Calculated properties

SrCa₄Co₂N₄ (No. 130) by DFT-r2SCAN → magnitude of the Ca quadrupole coupling constant 3.32 MHz, highest zero-field quadrupole resonance frequency of the Ca nuclei 0.686 MHz, electric field gradient V_zz at Co -3.55 ×10²¹ V/m², quadrupole asymmetry parameter for cobalt 0.81, magnitude of the Co quadrupole coupling constant 36.1 MHz, highest zero-field quadrupole resonance frequency of the Co nuclei 7.18 MHz
CsNbMoO₆ (No. 143) by DFT-r2SCAN → magnitude of the Nb quadrupole coupling constant 35.1 MHz, highest zero-field quadrupole resonance frequency of the Nb nuclei 5.85 MHz, electric field gradient V_zz at Mo 0.52 ×10²¹ V/m², quadrupole asymmetry parameter for molybdenum 0.00, magnitude of the Mo quadrupole coupling constant 0.277 MHz, highest zero-field quadrupole resonance frequency of the Mo nuclei 0.083 MHz
LiBiNiF6 (P42nm) by r2SCAN+U → magnitude of the Bi quadrupole coupling constant 95.4 MHz, highest zero-field quadrupole resonance frequency of the Bi nuclei 14.7 MHz, electric field gradient V_zz at Ni -0.72 ×10²¹ V/m², quadrupole asymmetry parameter for nickel 0.61, magnitude of the Ni quadrupole coupling constant 2.80 MHz, highest zero-field quadrupole resonance frequency of the Ni nuclei 1.49 MHz
C21H15BrN2S (P-1) by r2SCAN+rVV10 → magnitude of the Br quadrupole coupling constant 601 MHz, highest zero-field quadrupole resonance frequency of the Br nuclei 300 MHz
MgZn₂Ga₈ (No. 12) by DFT-r2SCAN → magnitude of the Zn quadrupole coupling constant 4.53 MHz, highest zero-field quadrupole resonance frequency of the Zn nuclei 1.35 MHz
Ba₂Cu₆GaAl (No. 166) by DFT-r2SCAN → magnitude of the Cu quadrupole coupling constant 15.7 MHz, highest zero-field quadrupole resonance frequency of the Cu nuclei 8.83 MHz, electric field gradient V_zz at Ga -4.24 ×10²¹ V/m², quadrupole asymmetry parameter for gallium 0.00, magnitude of the Ga quadrupole coupling constant 17.5 MHz, highest zero-field quadrupole resonance frequency of the Ga nuclei 8.77 MHz
ScHf₂TaCo₈ (No. 160) by DFT-r2SCAN → magnitude of the Ta quadrupole coupling constant 411 MHz, highest zero-field quadrupole resonance frequency of the Ta nuclei 88.1 MHz
Ti₂NbBi (No. 123) by DFT-r2SCAN → magnitude of the Nb quadrupole coupling constant 101 MHz, highest zero-field quadrupole resonance frequency of the Nb nuclei 16.9 MHz, electric field gradient V_zz at Bi -5.31 ×10²¹ V/m², quadrupole asymmetry parameter for bismuth 0.00, magnitude of the Bi quadrupole coupling constant 54.2 MHz, highest zero-field quadrupole resonance frequency of the Bi nuclei 9.03 MHz
Rb₂Ni₂PtSe₄ (No. 69) by r2SCAN+rVV10 → magnitude of the Ni quadrupole coupling constant 50.8 MHz, highest zero-field quadrupole resonance frequency of the Ni nuclei 25.9 MHz, electric field gradient V_zz at Se 6.71 ×10²¹ V/m², quadrupole asymmetry parameter for selenium 0.46
La₂Rh₄GaSn₃ (No. 115) by DFT-r2SCAN → magnitude of the Ga quadrupole coupling constant 5.58 MHz, highest zero-field quadrupole resonance frequency of the Ga nuclei 2.79 MHz
BaMgRu₂O₈ (No. 147) by DFT-r2SCAN → magnitude of the Mg quadrupole coupling constant 2.40 MHz, highest zero-field quadrupole resonance frequency of the Mg nuclei 0.721 MHz, electric field gradient V_zz at Ru 3.45 ×10²¹ V/m², quadrupole asymmetry parameter for ruthenium 0.00, magnitude of the Ru quadrupole coupling constant 38.4 MHz, highest zero-field quadrupole resonance frequency of the Ru nuclei 11.5 MHz
Ca₂ScPt₂ (No. 15) by DFT-r2SCAN → magnitude of the Sc quadrupole coupling constant 26.8 MHz, highest zero-field quadrupole resonance frequency of the Sc nuclei 5.36 MHz
orthorhombic perovskite GdRuO₃ by DFT-r2SCAN → magnitude of the Ru quadrupole coupling constant 133 MHz, highest zero-field quadrupole resonance frequency of the Ru nuclei 37.1 MHz
MnRuP (No. 62) by DFT-r2SCAN → magnitude of the Ru quadrupole coupling constant 39.1 MHz, highest zero-field quadrupole resonance frequency of the Ru nuclei 11.4 MHz, electric field gradient V_zz at P 3.88 ×10²¹ V/m², quadrupole asymmetry parameter for phosphorus 0.60
Cr4Al13Ge4 (F-43m) by DFT-r2SCAN → magnitude of the Ge quadrupole coupling constant 83.8 MHz, highest zero-field quadrupole resonance frequency of the Ge nuclei 14.0 MHz
mullite-type Bi₂Ga₂Al₂O₉ by DFT-r2SCAN → magnitude of the Ga quadrupole coupling constant 12.5 MHz, highest zero-field quadrupole resonance frequency of the Ga nuclei 7.19 MHz, electric field gradient V_zz at Al -0.88 ×10²¹ V/m², quadrupole asymmetry parameter for aluminum 0.58, magnitude of the Al quadrupole coupling constant 3.12 MHz, highest zero-field quadrupole resonance frequency of the Al nuclei 0.884 MHz